Computed values

the aqueous cleavage of the Si-Si bond of SiH3-SiH3 (a cluster model of silicon) by HO2⁻ (keeping its O-O bond) (1 M etchant, 3 more waters treated explicitly, associative channel) was studied in ωB97M-V/SMD//B3LYP-D4 (remark: this method missed its lab check; the change with temperature is unreliable), where its Gibbs energy of activation at 80 °C taken as the largest increase from the reactants or any preceding minimum equals 67.8 kJ/mol and its log10 of the pseudo-first-order Eyring rate constant per bond in s⁻¹ at 80 °C and 1 mol/L etchant equals 2.8. Within scalar-relativistic r²SCAN, a free pair of neutral zinc and tungsten atoms (lowest electronic state found, unrestricted calculation) is found to have a twice the total spin projection (2S_z) at 0.8 Å of 2, a twice the total spin projection (2S_z) at 0.9 Å of 2, a twice the total spin projection (2S_z) at 1 Å of 2, a twice the total spin projection (2S_z) at 1.1 Å of 2, a twice the total spin projection (2S_z) at 1.2 Å of 2 and a twice the total spin projection (2S_z) at 1.3 Å of 4. Within DFT-r2SCAN, Zn_Al at the (111) intrinsic stacking fault in AlAs in F-43m (q = -1) (remark: not checked against measurements) is found to have a dopant segregation energy at the site closest to the fault plane, taken from the side of the polar fault with the lower dopant energy, negative values meaning segregation is favored of 0.032 eV and a dopant segregation energy at the most favorable site near the fault, taken from the side of the polar fault with the lower dopant energy, negative values meaning segregation is favored of 0.003 eV. Within ωB97M-V//r²SCAN+rVV10, the reaction C6H6N* + H* → aniline at a full inhibitor layer of aniline (bound by aniline + OH* → C6H6N* + H2O; 4.2 per nm²) on amorphous HfO2 surface with an OH density of 6.7 nm⁻² (1.19 nm² of surface per supercell) (remark: r2SCAN+rVV10 missed its lab check on layers' densities and losses; one patch of a glass that a learned potential made; other bonds change too) is found to have an E_rxn, separated final state of 1.13 eV and an energy of desorption of the volatile product of 1.61 eV.